{"formula": "K3YCl6", "sg": "R-3", "case": "Se substituting for Cl, 1 in 24", "xc": "DD-PBE0", "remark": "doubtful", "calculated largest gap near EF [eV]": 4.096}
{"formula": "MnAg₂Au₆Cu₂", "sg": "No. 12", "xc": "r²SCAN", "calculated band gap Eg [eV]": 0.00}
{"formula": "RuPt₂Ni₂Al₅", "sg": "No. 99", "xc": "PET-OMat-S (machine-learned potential)", "remark": "without LO-TO splitting", "highest phonon wavenumber at q = 0 (without LO–TO splitting) [cm⁻¹]": 400}
{"formula": "SnGe₁₁", "sg": "No. 146", "case": "N-for-Ge substitution (site 2 of 7), 1/44 substitution", "xc": "LDA", "remark": "doubtful: it includes the strain energy of another functional's geometry", "ΔE_sub [eV]": 1.73}
{"formula": "Zn₃Ga₂Si₃N₈", "sg": "No. 35", "case": "neutral N monovacancy (next to 1 Ga and 3 Si), 32-atom simulation cell, with respect to the elemental phases", "xc": "PBEsol", "E_form [eV]": 4.98}
{"formula": "LaRuZn", "case": "(101̄0)-oriented slab, around 12 Å in thickness, indices relative to the ordered structure's axes", "xc": "PBEsol", "mean density of states in a window of roughly ±0.2 eV centred on EF [states/eV per atom]": 0.574}
{"formula": "Co₃AsO₈", "sg": "No. 166", "xc": "PBEsol+DMFT", "max. long-lived d moment (PM state) [μ_B]": 0.647, "maximum short-time (τ = 0) d-shell moment [μ_B]": 1.424}
{"formula": "CaSb", "sg": "No. 189", "xc": "r²SCAN", "a [Å]": 8.402, "lattice constant c [Å]": 6.412}
{"formula": "MgYPt2", "sg": "Fm-3m", "case": "neutral Y-on-Pt antisite, 32-atom cell, from the pure elements", "xc": "r2SCAN+D3(BJ)+SOC", "remark": "doubtful: it includes the strain energy of another functional's geometry", "E_form [eV]": 1.92}
{"formula": "MgCd₂Sn₂Se₅(112̄0) surface", "sg": "No. 160", "case": "4.1 Å thick layer", "xc": "HSE06", "calculated band gap Eg [eV]": 2.76}
{"formula": "Rb2CrH5", "sg": "P4/mmm", "case": "Ni substituting for Cr, 1 in 4", "xc": "r²SCAN", "remark": "not the ground state", "ΔE_sub [eV]": -0.03}
{"formula": "ordered K₁.₅Na₁.₅Bi(112̄0) surface", "sg": "No. 156", "case": "5.6 Å thick layer", "xc": "HSE06", "calculated lowest direct bandgap [eV]": 0.671}